Calculated properties

| Formula | Symmetry | Case | Functional | Remark | Result | measured |
|---|---|---|---|---|---|---|
| SrCaRh2Zn | Imm2 | - | r2SCAN | - | frequency of the lowest Γ-point optical mode (negative values denote imaginary frequencies) 77.61 cm^-1 | - |
| Hf4GaC2Se | P-6m2 | - | PBEsol | - | bulk elastic modulus 159 GPa | - |
| NiPtCu8 | P4/m | +0.8% biaxial strain in the (001) plane | PBEsol | - | theoretical bandgap 0.00 eV | - |
| AlInPt2Zn4 | #187 | - | HSE06 | - | theoretical bandgap 0.00 eV | - |
| Hf3Au | Pm-3n | - | HSE06 | without LO-TO splitting | highest phonon wavenumber at q = 0 (without LO–TO splitting) 210 cm^-1 | - |
| BN | #42 | sheared by +4.5% between the [001] and [100] axes | rVV10 | - | ΔE vs. the undeformed cell 19.49 meV per atom; τ_shear 15.16 GPa | - |
| HgCdMgTe3 | #8 | - | PBEsol | - | theoretical smallest valence-to-conduction band gap at the same k-point 0.667 eV | - |
| HfW2Si2C5 | #156 | in the W2TiSi2C5 lattice | optB88-vdW | - | electronic density of states near the Fermi level (within about 0.2 eV) 0.525 states/eV per atom | - |
| Mg4ZnS2Se3 | Imm2 | - | PBEsol | - | frequency of the lowest Γ-point optical mode (negative values denote imaginary frequencies) 48.66 cm^-1; average electronic part of the relative permittivity 4.920; n_∞ (orientational average) 2.218 | - |
| Sn3Ge3S4Te2 | #8 | - | PET-OMAD-S (machine-learned potential) | - | polycrystalline shear modulus in the Voigt-Reuss-Hill approximation 18.39 GPa; aggregate Young's modulus Y (VRH) 47.59 GPa; frequency of the highest optical mode at Γ in the computed cell 236.5 cm^-1; polycrystalline Poisson's ratio ν (Hill average) 0.293; longitudinal sound velocity v_l (polycrystalline) 3.385 km/s; v_t (polycrystal) 1.830 km/s | - |
| γ-Ni2SiO4 | - | biaxially strained by -1.5% in the (111) plane | PBEsol | - | frequency of the lowest Γ-point optical mode (negative values denote imaginary frequencies) 164.3 cm^-1 | - |
| Cd2SrGe2 | #139 | - | HSE06 | - | theoretical bandgap 0.00 eV | - |
| Li2SrPbBi2 | P-3m1 | - | HSE06 | - | theoretical smallest valence-to-conduction band gap at the same k-point 0.625 eV; median optical transition energy 2.012 eV | - |
| Al4W2La | #139 | - | r2SCAN | - | crystallographic density D_x 8.110 g/cm3; ⟨d_NN⟩ 2.704 angstrom; unit-cell parameter a 6.839 angstrom; unit-cell parameter c 5.380 angstrom; ⟨d_NN⟩ (W site, 10-fold coordination) 2.794 angstrom | - |
| YSbV2O8 | #3 | - | HSE06 | - | ΔH_f -2.43 eV per atom | - |
| SnBaO3 | #12 | - | GW (G0W0@r²SCAN) | - | theoretical bandgap 4.00 eV | SnBaO3 (cubic perovskite, Pm-3m): band gap 3.0 eV (indirect, approximate) |
| ZnLiPd6Pt4 | #139 | - | BEEF-vdW | - | electronic density of states near the Fermi level (within about 0.4 eV) 1.224 states/eV per atom | - |
| Pd3Ni2CoFe6 | #12 | - | PBEsol+SOC | - | magnetic moment 1.66 Bohr magnetons per atom | - |
| Li2CdSiSe2Te2 | Fmm2 | - | r²SCAN+D3(BJ) | - | ΔH_f -0.78 eV per atom | - |
| ScPtSn | F-43m | - | PET-OMAD-S (machine-learned potential) | - | bulk elastic modulus 111 GPa | - |
| LaNbSe4 | I41/a | - | evGW@r²SCAN | - | theoretical smallest valence-to-conduction band gap at the same k-point 2.078 eV | - |
| SnZr2N | #194 | - | PBEsol | - | second-order elastic constant C33 262.6 GPa; second-order elastic constant C44 95.13 GPa; polycrystalline Poisson's ratio ν (Hill average) 0.282; longitudinal sound velocity v_l (polycrystalline) 5.730 km/s; v_t (polycrystal) 3.155 km/s; elastic-constant Debye temperature T_D 408.2 K | - |
| AuRbICl | #160 | - | evGW@r²SCAN | - | theoretical bandgap 6.75 eV | - |
| Mg2Ca2AsS2Cl | #44 | - | HSE06 | without LO-TO splitting | highest phonon wavenumber at q = 0 (without LO–TO splitting) 312 cm^-1 | - |
| La2CoGaSb | P4/mmm | - | MACE-MPA-0 (machine-learned potential) | - | ΔH_f -0.67 eV per atom | - |
| Nb3Ge5As | #5 | - | optPBE-vdW | - | ΔH_f -0.28 eV per atom | - |
| Mn2OSe | #122 | - | r2SCAN | not the ground state | frequency of the lowest Γ-point optical mode (negative values denote imaginary frequencies) 73.55 cm^-1 | - |
| MgBe2ZnS4 | P-42m | -1% biaxial strain in the (001) plane | SOGGA | - | ΔE vs. the undeformed cell 1.249 meV per atom; half-trace of the in-plane stress tensor (compression negative) -1.103 GPa | - |
| MnP-type NiGe | - | uniaxially strained by -3% along [010] | PBEsol | - | electronic density of states near the Fermi level (within about 0.2 eV) 0.311 states/eV per atom; applied uniaxial stress (σ > 0 for tension) -1.992 GPa | - |
| Ta3W2 | #12 | - | HISS | - | V/N 17.0 A^3/atom | - |
| AgIn4AlTe8 | P-42m | - | HISS | - | theoretical bandgap 1.45 eV | - |
| Rh3Zr2Mg | #123 | - | r2SCAN | - | product of resistivity and electron mean free path along the c direction 34.36 10⁻¹⁶ Ω m² | - |